Computed values

At the MS1 level, Zr2N2O [I4/mmm] shows a volume of 17.8 Å³/atom.
According to r2SCAN, hexagonal Pd2Ge ((0001)-plane biaxial strain: +3%, cell clamped out of plane) (remark: without LO-TO splitting) has a highest zone-center phonon of 196 cm-1.
According to LDA, Na4Br3F [Pm-3m] (remark: doubtful: it includes the strain energy of another functional's geometry) has an energy of mixing from NaF and NaBr in the Fm-3m structure of 142.3 meV/atom.
According to SevenNet-l3i5+D3(BJ) (machine-learned potential), Na2AgI3 [#71] has a bulk modulus of 25 GPa.
According to PET-MAD-S 1.6 (machine-learned potential), CaY2SbN [P4/mmm] has an elastic constant C44 of 37.82 GPa, a Poisson's ratio (Hill average) of 0.267, a longitudinal speed of sound in a polycrystal of 4.892 km/s, a transverse speed of sound in a polycrystal of 2.757 km/s and an elastic Debye temperature of 324.3 K.
According to TASK, PbFe2S4 [I4/m] has a largest spin moment on one atom of 3.632 μB.
At the WC level, Sr2Bi3 [Immm] shows a density of states within about 0.2 eV of the Fermi level of 0.450 states/eV per atom.
At the r2SCAN level, Cs2CaMgAs2 [#115] shows a lowest optical phonon at the zone centre (negative if imaginary) of 51.86 cm⁻¹, a mean lattice thermal conductivity at 300 K of 1.164 W/(m K), a lattice thermal conductivity across the c axis at 300 K of 1.428 W/(m K), a lattice thermal conductivity along the c axis at 300 K of 0.636 W/(m K) and a mean lattice thermal conductivity at 300 K with a single isotope of each element of 1.173 W/(m K).
At the HISS level, Sc2GeSe [R-3m] (+3.38% shear strain between [0001] and [1-100]) shows a lowest optical phonon at the zone centre (negative if imaginary) of 129.9 cm⁻¹.
At the PET-OMat-S (machine-learned potential) level, In3GaAlP5 [#8] (under an applied pressure of 6 GPa) shows a volume of 22.2 Å³/atom.
According to r2SCAN+D3(BJ), Na2RaSnSe4 [I-42m] has a mean electronic relative permittivity of 4.791, a long-wavelength refractive index (mean over directions) of 2.189 and a birefringence (extraordinary less ordinary index) of 0.018.
According to LDA, Au3Zn [#123] has a density of states within about 0.2 eV of the Fermi level of 0.268 states/eV per atom and a mean Fermi velocity of 11.54 10⁵ m/s.
According to PET-OMAD-S+D3(BJ) (machine-learned potential), K2CdSiS4 [C2] has a volume of 24.0 Å³/atom.
At the PBEsol level, Mg5CdPt4Au2 [#139] (under an applied pressure of 5 GPa) shows a density of states within about 0.4 eV of the Fermi level of 0.240 states/eV per atom.
According to r2SCAN0, gamma-caesium lead iodide [#62] (ε_[100] = -1.6%, uniaxial) has a calculated band gap of 4.10 eV.
According to HSEsol, BaGa6 [#123] has a density of states within about 0.2 eV of the Fermi level of 0.321 states/eV per atom.